Calculated properties

crystal  system  theory  remark  log10 of the binding constant at 25 °C
aqueous complex formation ([Y(C₂H₄NO₂)(H₂O)₆]^2+ + C₂H₄NO₂^- = [Y(C₂H₄NO₂)₂(H₂O)₄]^+ + 2 H₂O)  ligand, in any protonation state: glycinate  PBE0-D3(BJ)/SMD//B3LYP-D4 with 12 explicit outer waters  the same calculation in ωB97M-V/SMD missed its lab check; the method's mean absolute error on like measurements is 3.3 log units  4.6
reaction [Ge(H₂O)₄]²⁺ + F⁻ ⇌ [GeF(H₂O)₂]⁺ + 2 H₂O in aqueous solution  -  r2SCAN-D4/SMD//B3LYP-D4 with no outer waters  the same calculation in ωB97M-V/SMD missed its lab check; the method's mean absolute error on like measurements is 10.1 log units  28.9